First-principles data

crystal, space group, functional, cell length a [Å], b-axis length [Å], cell parameter along the c axis [Å]
Ba2LaTaO6, "C2/m, No. 12", DFT (PBEsol), 10.44, 6.046, 6.132